We ran PBE0-D3(BJ)/SMD//B3LYP-D4 with no outer waters on the aqueous conversion of [AsO2(HO2)(OH)]⁻ (tetrahedral, singlet, ligand bound by 1 O, protonated at O) to [As(HO2)(OH)5]⁻ (octahedral, singlet, ligand bound by 1 O, protonated at O) (balanced by liquid water; ligand, in any protonation state: peroxide) (remark: not checked against measurements) and found that its standard Gibbs free energy change at 25 °C is 33.8 kJ/mol.

When the aqueous conversion of [WO2(C3H3O4)2(H2O)] (distorted octahedral, singlet, ligand bound by 3 carboxyl O, protonated at carboxyl O ×2) to [WO(C3H2O4)(C3H3O4)(OH)] (octahedral, singlet, ligand bound by 4 carboxyl O, protonated at carboxyl O) (balanced by liquid water; ligand, in any protonation state: malonate) is calculated with ωB97M-V/SMD//B3LYP-D4 with no outer waters (remark: not checked against measurements), the standard Gibbs free energy change at 25 °C is -0.3 kJ/mol.

When the aqueous conversion of [ZrCl(OH)3(H2O)2] (distorted octahedral, singlet) to [ZrCl(OH)3(H2O)] (trigonal bipyramidal, singlet) (balanced by liquid water) is calculated with LC-ωPBE-D3(BJ)/SMD//B3LYP-D4 with no outer waters (remark: not checked against measurements), the standard Gibbs free energy change at 25 °C is 24.2 kJ/mol.

When the aqueous conversion of [Co(H2O2)(O2)(H2O)4]⁺ (octahedral, quintet, ligand bound by 1 O and 1 OH, protonated at O and coordinated O) to [Co(HO2)2(H2O)4]⁺ (octahedral, singlet, ligand bound by 2 O, protonated at O ×2) (balanced by liquid water; ligand, in any protonation state: peroxide) is calculated with ωB97M-V/SMD//B3LYP-D4 with no outer waters (remark: not checked against measurements; a ligand is largely a radical, so the oxidation state is only formal), the standard Gibbs free energy change at 25 °C is 65.5 kJ/mol.

We ran LC-ωPBE-D3(BJ)/SMD//B3LYP-D4 with no outer waters on the aqueous conversion of [Ge(C6H4O7)(OH)2(H2O)]²⁻ (octahedral, singlet, ligand bound by 1 alcohol O and 2 carboxyl O) to [Ge(C6H5O7)(OH)3]²⁻ (octahedral, singlet, ligand bound by 1 alcohol O and 2 carboxyl O, protonated at carboxyl O) (balanced by liquid water; ligand, in any protonation state: citrate) (remark: not checked against measurements) and found that its standard Gibbs free energy change at 25 °C is -14.1 kJ/mol.

When the aqueous conversion of [Sc(C5H7O2)(H2O)5]²⁺ (capped trigonal prismatic, singlet, ligand bound by 2 carbonyl O) to [Sc(C5H7O2)(H2O)6]²⁺ (square antiprismatic, singlet, ligand bound by 2 carbonyl O) (balanced by liquid water; ligand, in any protonation state: acetylacetonate) is calculated with LC-ωPBE-D3(BJ)/SMD//B3LYP-D4 with no outer waters (remark: not checked against measurements), the standard Gibbs free energy change at 25 °C is 17.8 kJ/mol.

We ran ωB97M-V/SMD//B3LYP-D4 with no outer waters on the aqueous conversion of [Ge(C6H5O7)(OH)2(H2O)]⁻ (octahedral, singlet, ligand bound by 1 alcohol O and 2 carboxyl O, protonated at carboxyl O) to [Ge(C6H5O7)(OH)2]⁻ (square pyramidal, singlet, ligand bound by 1 alcohol O and 2 carboxyl O, protonated at carboxyl O) (balanced by liquid water; ligand, in any protonation state: citrate) (remark: not checked against measurements) and found that its standard Gibbs free energy change at 25 °C is 10.8 kJ/mol.

When the aqueous conversion of [MoO3F(H2O)]⁻ (distorted trigonal bipyramidal, singlet) to [MoO3F]⁻ (tetrahedral, singlet) (balanced with H2O(l)) is calculated with ωB97M-V/SMD//B3LYP-D4 with no outer waters (remark: not checked against measurements), the standard Gibbs free energy change at 25 °C is -16.4 kJ/mol.

We ran LC-ωPBE-D3(BJ)/SMD//B3LYP-D4 with no outer waters on the aqueous conversion of [Pb(H2PO4)(H2O)4]⁺ (roughly square pyramidal, singlet, ligand bound by 1 phosphoryl O, protonated at phosphoryl O ×2) to [Pb(H2PO4)(H2O)5]⁺ (pentagonal pyramidal, singlet, ligand bound by 1 phosphoryl O, protonated at phosphoryl O ×2) (balanced by liquid water; ligand, in any protonation state: phosphate) (remark: not checked against measurements) and found that its standard Gibbs free energy change at 25 °C is 10.6 kJ/mol.

When the aqueous conversion of [TiF3(OH)(H2O)2] (distorted octahedral, singlet) to [TiF3(OH)(H2O)] (trigonal bipyramidal, singlet) (balanced by liquid water) is calculated with PBE0-D3(BJ)/SMD//B3LYP-D4 with no outer waters (remark: not checked against measurements), the standard Gibbs free energy change at 25 °C is 8.1 kJ/mol.

When the aqueous conversion of [Ga(HO2)(OH)(H2O)4]⁺ (octahedral, singlet, ligand bound by 1 O, protonated at O) to [Ga(HO2)(OH)(H2O)3]⁺ (trigonal bipyramidal, singlet, ligand bound by 1 O, protonated at O) (balanced by liquid water; ligand, in any protonation state: peroxide) is calculated with ωB97M-V/SMD//B3LYP-D4 with no outer waters (remark: not checked against measurements), the standard Gibbs free energy change at 25 °C is 11.7 kJ/mol.

We ran ωB97M-V/SMD//B3LYP-D4 with no outer waters on the aqueous conversion of [Ni(C2H6O7P2)(H2O)4] (octahedral, triplet, ligand bound by 2 phosphoryl O, protonated at alcohol O and phosphoryl O ×2) to [Ni(C2H6O7P2)(H2O)3] (octahedral, triplet, ligand bound by 1 alcohol OH and 2 phosphoryl O, protonated at coordinated alcohol O and phosphoryl O ×2) (balanced by liquid water; ligand, in any protonation state: 1-hydroxyethane-1,1-diphosphonate) (remark: not checked against measurements) and found that its standard Gibbs free energy change at 25 °C is 9.4 kJ/mol.

When the aqueous conversion of [Pb(OH)2(H2O)2] (distorted seesaw, singlet) to [Pb(OH)2] (bent, singlet) (balanced with H2O(l)) is calculated with PBE0-D3(BJ)/SMD//B3LYP-D4 with no outer waters (remark: not checked against measurements), the standard Gibbs free energy change at 25 °C is -7.8 kJ/mol.

When the aqueous conversion of [In(CH2N5)(CH3N5)(OH)(H2O)3]⁺ (octahedral, singlet, ligand bound by 2 ring N, protonated at ring N) to [In(CH3N5)2(OH)2(H2O)2]⁺ (octahedral, singlet, ligand bound by 2 ring N, protonated at ring N ×2) (balanced by liquid water; ligand, in any protonation state: 5-aminotetrazolate) is calculated with ωB97M-V/SMD//B3LYP-D4 with 12 explicit outer waters and a learned potential's vibrations (remark: not checked against measurements; unsure by about 10 kJ/mol), the standard Gibbs free energy change at 25 °C is 8.0 kJ/mol.

We ran ωB97M-V/SMD//B3LYP-D4 with no outer waters on the aqueous conversion of [Ca(NH3)(H2O)7]²⁺ (square antiprismatic, singlet) to [Ca(NH3)(H2O)5]²⁺ (octahedral, singlet) (balanced with H2O(l)) (remark: not checked against measurements) and found that its standard Gibbs free energy change at 25 °C is 8.7 kJ/mol.

When the aqueous conversion of [Zn(CH3O3S)(H2O)5]⁺ (octahedral, singlet, ligand bound by 1 sulfuryl O) to [Zn(CH3O3S)(H2O)4]⁺ (trigonal bipyramidal, singlet, ligand bound by 1 sulfuryl O) (balanced by liquid water; ligand, in any protonation state: methanesulfonate) is calculated with r2SCAN-D4/SMD//B3LYP-D4 with no outer waters (remark: not checked against measurements), the standard Gibbs free energy change at 25 °C is 12.4 kJ/mol.

When the aqueous conversion of [In(HO2)2(H2O)5]⁺ (capped octahedral, singlet, ligand bound by 2 O, protonated at O ×2) to [In(HO2)(H2O2)(OH)(H2O)3]⁺ (octahedral, singlet, ligand bound by 1 O and 1 OH, protonated at O ×2 and coordinated O) (balanced by liquid water; ligand, in any protonation state: peroxide) is calculated with r2SCAN-D4/SMD//B3LYP-D4 with no outer waters (remark: not checked against measurements), the standard Gibbs free energy change at 25 °C is -8.3 kJ/mol.

When the aqueous conversion of [Zn(C2H3N3)(H2O)5]²⁺ (octahedral, singlet, ligand bound by 1 ring N, protonated at ring N) to [Zn(C2H3N3)(H2O)4]²⁺ (trigonal bipyramidal, singlet, ligand bound by 1 ring N, protonated at ring N) (balanced by liquid water; ligand, in any protonation state: 1,2,4-triazole) is calculated with PBE0-D3(BJ)/SMD//B3LYP-D4 with no outer waters (remark: not checked against measurements), the standard Gibbs free energy change at 25 °C is 9.2 kJ/mol.

When the aqueous conversion of [Bi(H2PO4)(H2O)7]²⁺ (square antiprismatic, singlet, ligand bound by 1 phosphoryl O, protonated at phosphoryl O ×2) to [Bi(H2PO4)(H2O)6]²⁺ (capped trigonal prismatic, singlet, ligand bound by 1 phosphoryl O, protonated at phosphoryl O ×2) (balanced by liquid water; ligand, in any protonation state: phosphate) is calculated with ωB97M-V/SMD//B3LYP-D4 with no outer waters (remark: not checked against measurements), the standard Gibbs free energy change at 25 °C is -0.2 kJ/mol.

When the aqueous conversion of [Mn(C2H7NO)(H2O)4]²⁺ (octahedral, sextet, ligand bound by 1 alcohol OH and 1 amine N, protonated at coordinated alcohol O) to [Mn(C2H7NO)(H2O)3]²⁺ (trigonal bipyramidal, sextet, ligand bound by 1 alcohol OH and 1 amine N, protonated at coordinated alcohol O) (balanced by liquid water; ligand, in any protonation state: ethanolamine) is calculated with ωB97M-V/SMD//B3LYP-D4 with no outer waters (remark: not checked against measurements), the standard Gibbs free energy change at 25 °C is 15.7 kJ/mol.

We ran ωB97M-V/SMD//B3LYP-D4 with 12 explicit outer waters and a learned potential's vibrations on the aqueous conversion of [Ta(C4H5NO4)(OH)3] (octahedral, singlet, ligand bound by 1 amine N and 2 carboxyl O) to [Ta(C4H6NO4)(OH)4(H2O)] (octahedral, singlet, ligand bound by 1 carboxyl O, protonated at amine N) (balanced by liquid water; ligand, in any protonation state: L-aspartate) (remark: not checked against measurements; unsure by about 10 kJ/mol) and found that its standard Gibbs free energy change at 25 °C is 4.0 kJ/mol.

We ran ωB97M-V/SMD//B3LYP-D4 with no outer waters on the aqueous conversion of [Zr(C2H5NO2)(OH)2(H2O)4]²⁺ (distorted dodecahedral, singlet, ligand bound by 2 carboxyl O, protonated at amine N) to [Zr(C2H5NO2)(OH)2(H2O)3]²⁺ (octahedral, singlet, ligand bound by 1 carboxyl O, protonated at amine N) (balanced by liquid water; ligand, in any protonation state: glycinate) (remark: not checked against measurements) and found that its standard Gibbs free energy change at 25 °C is 5.6 kJ/mol.

We ran LC-ωPBE-D3(BJ)/SMD//B3LYP-D4 with no outer waters on the aqueous conversion of [B(C3H3O4)(OH)2(H2O)] (tetrahedral, singlet, ligand bound by 1 carboxyl O, protonated at carboxyl O) to [B(C3H2O4)(OH)] (trigonal planar, singlet, ligand bound by 2 carboxyl O) (balanced by liquid water; ligand, in any protonation state: malonate) (remark: not checked against measurements) and found that its standard Gibbs free energy change at 25 °C is -11.8 kJ/mol.

We ran r2SCAN-D4/SMD//B3LYP-D4 with no outer waters on the aqueous conversion of [FeCl3(H2O)3] (distorted octahedral, sextet) to [FeCl3(H2O)2] (trigonal bipyramidal, sextet) (balanced with H2O(l)) (remark: not checked against measurements) and found that its standard Gibbs free energy change at 25 °C is 6.2 kJ/mol.

When the aqueous conversion of [Bi(SO4)(H2O)6]⁺ (capped trigonal prismatic, singlet, ligand bound by 1 sulfuryl O) to [Bi(SO4)(H2O)7]⁺ (dodecahedral, singlet, ligand bound by 1 sulfuryl O) (balanced by liquid water; ligand, in any protonation state: sulfate) is calculated with LC-ωPBE-D3(BJ)/SMD//B3LYP-D4 with no outer waters (remark: not checked against measurements), the standard Gibbs free energy change at 25 °C is 7.3 kJ/mol.

When the aqueous conversion of [Ce(OH)4(H2O)2] (distorted octahedral, singlet) to [Ce(OH)4(H2O)3] (pentagonal bipyramidal, singlet) (balanced with H2O(l)) is calculated with ωB97M-V/SMD//B3LYP-D4 with no outer waters (remark: not checked against measurements), the standard Gibbs free energy change at 25 °C is 19.3 kJ/mol.

We ran ωB97M-V/SMD//B3LYP-D4 with no outer waters on the aqueous conversion of [Ga(C3H7NO2)(OH)(H2O)4]²⁺ (octahedral, singlet, ligand bound by 1 carboxyl O, protonated at amine N) to [Ga(C3H6NO2)(H2O)4]²⁺ (octahedral, singlet, ligand bound by 1 amine N and 1 carboxyl O) (balanced by liquid water; ligand, in any protonation state: β-alaninate) (remark: not checked against measurements) and found that its standard Gibbs free energy change at 25 °C is 2.7 kJ/mol.

We ran r2SCAN-D4/SMD//B3LYP-D4 with no outer waters on the aqueous conversion of [Pb(C6H5N3)(H2O)4]²⁺ (roughly square pyramidal, singlet, ligand bound by 1 ring N, protonated at ring N) to [Pb(C6H5N3)(H2O)5]²⁺ (octahedral, singlet, ligand bound by 1 ring N, protonated at ring N) (balanced by liquid water; ligand, in any protonation state: benzotriazole) (remark: not checked against measurements) and found that its standard Gibbs free energy change at 25 °C is 10.0 kJ/mol.

We ran PBE0-D3(BJ)/SMD//B3LYP-D4 with no outer waters on the aqueous conversion of [AlF2(OH)(H2O)3] (octahedral, singlet) to [AlF2(OH)(H2O)] (tetrahedral, singlet) (balanced with H2O(l)) (remark: not checked against measurements) and found that its standard Gibbs free energy change at 25 °C is -15.0 kJ/mol.

When the aqueous conversion of [BiF4(H2O)]⁻ (distorted square pyramidal, singlet) to [BiF4]⁻ (seesaw, singlet) (balanced with H2O(l)) is calculated with LC-ωPBE-D3(BJ)/SMD//B3LYP-D4 with no outer waters (remark: not checked against measurements), the standard Gibbs free energy change at 25 °C is -9.2 kJ/mol.

When the aqueous conversion of [In(C2H4NO2)(H2O)4]²⁺ (octahedral, singlet, ligand bound by 1 O on N and 1 carbonyl O, protonated at amide N) to [In(C2H4NO2)(H2O)5]²⁺ (capped trigonal prismatic, singlet, ligand bound by 1 O on N and 1 carbonyl O, protonated at amide N) (balanced by liquid water; ligand, in any protonation state: acetohydroxamate) is calculated with ωB97M-V/SMD//B3LYP-D4 with 12 explicit outer waters and a learned potential's vibrations (remark: not checked against measurements; unsure by about 10 kJ/mol), the standard Gibbs free energy change at 25 °C is 22.0 kJ/mol.

When the aqueous conversion of [Cu(C5H8NO2)(H2O)] (distorted T-shaped, singlet, ligand bound by 1 amine N and 1 carboxyl O) to [Cu(C5H8NO2)(H2O)3] (seesaw, singlet, ligand bound by 1 amine N) (balanced by liquid water; ligand, in any protonation state: L-prolinate) is calculated with ωB97M-V/SMD//B3LYP-D4 with no outer waters (remark: not checked against measurements), the standard Gibbs free energy change at 25 °C is 30.2 kJ/mol.